According to HISS, a N interstitial defect in ordered Hf0.5Zr0.5O2 [#7] (spin magnetic moments of 0 and 1 μB in charge states +3 and +2, respectively, metastable in charge state +2) (remark: one vibration describes it poorly; such values missed their lab check) has a Huang Rhys factor (charge +3, from the geometry of charge +2) of 36, an effective phonon energy (charge +3, along the +3/+2 configuration coordinate) of 61 meV, a Huang Rhys factor (charge +2, from the geometry of charge +3) of 97 and an effective phonon energy (charge +2, along the +3/+2 configuration coordinate) of 40 meV.
At the r²SCAN level, an O atom occupying a F lattice site in CaF2 [#225] (net spin moment: 0 μB for charge +1, 1 μB for charge 0) (remark: one vibration describes it poorly; from an extrapolated curve; such values missed their lab check) shows a Huang Rhys factor (charge +1, from the geometry of charge 0) of 48.
According to r²SCAN, a S atom occupying an O lattice site next to a Ga vacancy in monoclinic Ga2O3 (CN(Ga site) = 4 O at 1.84 Å on average, CN(O site) = 3 Ga at 1.87 Å on average, total moment 0 μ_B in the +3 charge state and 1 μ_B in the +2 charge state) (remark: it has rearranged away from the named sites; the same atoms are lower as another defect; one charge is never the lowest (negative U); one vibration describes it poorly; such values missed their lab check) has a Huang Rhys factor (charge +3, from the geometry of charge +2) of 88, an effective phonon energy (charge +3, along the +3/+2 configuration coordinate) of 15 meV and an effective phonon energy (charge +2, along the +3/+2 configuration coordinate) of 20 meV.
According to HSE06, an O vacancy next to a H interstitial defect in α-quartz SiO2 (spin magnetic moments of 1 and 0 μB in charge states 0 and -1, respectively, metastable in charge state 0) (remark: one charge is never the lowest (negative U); one vibration describes it poorly; such values missed their lab check) has a Huang Rhys factor (charge 0, from the geometry of charge -1) of 63, an effective phonon energy (charge 0, along the 0/-1 configuration coordinate) of 31 meV, a Huang Rhys factor (charge -1, from the geometry of charge 0) of 62, an effective phonon energy (charge -1, along the 0/-1 configuration coordinate) of 39 meV and an emission width at 0 K (hole capture at charge -1) of 0.54 eV.
At the r²SCAN level, an As atom occupying a N lattice site next to interstitial N in GaN (net spin moment: 0 μB for charge +3, 1 μB for charge +2) (remark: it has rearranged away from the named sites; one charge is never the lowest (negative U); one vibration describes it poorly; from an extrapolated curve; such values missed their lab check) shows a Huang Rhys factor (charge +2, from the geometry of charge +3) of 100.
According to HSE06, an As atom occupying a Si lattice site next to a H interstitial defect in 4H-SiC [#186] (at the k site of the Si sublattice, magnetization 0 μB (charge state +2) and 1 μB (charge state +1), metastable geometry in charge state +2) (remark: one charge is never the lowest (negative U); the pair isn't bound at some charges; one vibration describes it poorly; such values missed their lab check) has a Huang Rhys factor (charge +2, from the geometry of charge +1) of 9.1, an effective phonon energy (charge +2, along the +2/+1 configuration coordinate) of 153 meV and an effective phonon energy (charge +1, along the +2/+1 configuration coordinate) of 147 meV.
At the HSE06 level, a C atom occupying an Al lattice site next to an O vacancy in sapphire (Al2O3) (net spin moment: 1 μB for charge 0, 2 μB for charge -1) (remark: it has rearranged away from the named sites; one charge is never the lowest (negative U); the same atoms are lower as another defect; one vibration describes it poorly; such values missed their lab check) shows a Huang Rhys factor (charge 0, from the geometry of charge -1) of 21, an effective phonon energy (charge 0, along the 0/-1 configuration coordinate) of 93 meV, a Huang Rhys factor (charge -1, from the geometry of charge 0) of 63 and an effective phonon energy (charge -1, along the 0/-1 configuration coordinate) of 57 meV.
According to r²SCAN, a Se vacancy in ZnSe (net spin moment: 0 μB for charge +2, 1 μB for charge +1) (remark: one charge is never the lowest (negative U); one vibration describes it poorly; such values missed their lab check) has a Huang Rhys factor (charge +2, from the geometry of charge +1) of 91, an effective phonon energy (charge +2, along the +2/+1 configuration coordinate) of 11 meV, an effective phonon energy (charge +1, along the +2/+1 configuration coordinate) of 11 meV and an emission width at 0 K (hole capture at charge +1) of 0.26 eV.